Simulation summary

- monoclinic C10H8Br2CdI2N2 [P2_1/c]: r2SCAN+rVV10 electron mass (at 17° from a) 5.1 m_e, electron mass (at 17° from the normal to the ab plane) 7.9 m_e, electron mass (along b) 27 m_e
- La4Pt3Cu [Pm]: r2SCAN wavelength (dip in reflectance) 460 nm, reflectance (dip in reflectance) 41 %